Computed values

With r2SCAN, we obtain for RhNaS2 (space group P-3m1) a calculated min. direct gap of 1.365 eV.

With HSE06, we obtain for In3P2As(100) surface (space group Pmn21) (thickness t = 6.3 Å) a calculated min. direct gap of 1.603 eV.

Calculations on SnPb4SeTe4(11-20) surface (space group R-3m) (thickness t = 9.0 Å) with HSE06 yield a calculated min. direct gap of 1.332 eV.

Calculations on NaLuO2 (space group R-3m) with HSE06 yield a calculated min. direct gap of 5.604 eV.

Calculations on InHgPSe(11-20) surface (space group R3m) (thickness t = 8.4 Å) with WC yield a calculated min. direct gap of 1.173 eV.

With HSE06, we obtain for the (11-20) surface of ilmenite-type ZnSiO3 (space group R-3) (7.1 Å film) a calculated min. direct gap of 4.704 eV.

Calculations on Zn2CdSeTe2 (space group I-4m2) with HSEsol yield a calculated min. direct gap of 1.548 eV and a hole effective mass (harmonic mean over directions) of 0.235 m₀.

With PBEsol, we obtain for Ti2Al2BaO8(10-11) surface (space group P-3) (thickness t = 12.3 Å) a calculated min. direct gap of 4.277 eV.

With r²SCAN+D3(BJ), we obtain for a nanosheet of LuOBr (space group R-3m) (1L nanosheet) a calculated min. direct gap of 4.562 eV.

Calculations on the (010) surface of SnGeBi2Se5 (space group Cm) (11.6 Å film) with HISS+SOC yield a calculated min. direct gap of 1.211 eV.

With r2SCAN, we obtain for ZnBa3N2O (space group P4/mmm) a calculated min. direct gap of 0.674 eV.

With mBEEF, we obtain for SrS3(100) surface (space group P-421m) (thickness t = 16.6 Å) a calculated min. direct gap of 1.872 eV.